Computed values

Task: estimate the r2SCAN+rVV10 with HSE06 band edges result for hexagonal CdS(11-20)/SiO2(100) (P4_12_12), coincidence cell 2.
Answer: valence-band offset (film minus the substrate) 2.22 eV and conduction-band offset (film minus the substrate) -3.14 eV

Task: estimate the r2SCAN+rVV10 with HSE06 band edges result for F-43m ZnS(110) on Fd-3m Gd2Sn2O7(110) (remark: 4f levels left out).
Answer: valence-band offset (film minus the substrate) 1.60 eV and conduction-band offset (film minus the substrate) 0.448 eV

Q: What does r2SCAN+rVV10 with HSE06 band edges give for cubic La2O3(110)/tetragonal InGaAs2(100) [zincblende (110)], coincidence cell 2?
A: The valence-band offset (film minus the substrate) is -2.79 eV and the conduction-band offset (film minus the substrate) is 1.56 eV.

Task: estimate the r2SCAN+rVV10 with HSE06 band edges result for cubic CsH(100)/cubic Si(100), coincidence cell 2.
Answer: valence-band offset (film minus the substrate) 0.212 eV and conduction-band offset (film minus the substrate) 2.32 eV